First-principles data

DD-PBE0 on HSE06 geometries run on m-ZrO2, carbon substituting for oxygen complexed with fluorine substituting for oxygen, charge 0, spin 1/2, on the O site with 4 Zr at a mean 2.21 Å and the O site with 3 Zr at a mean 2.09 Å, about C1 symmetry, nucleus: Zr with 6 O at 2.07 to 2.33 Å and 1 C at 2.20 Å, 2.2 Å from the atom with the most spin (remark: this charge is never the stable one; the sign means little, as η is near 1) finished: e²qQ/h (⁹¹Zr) = -31.5 MHz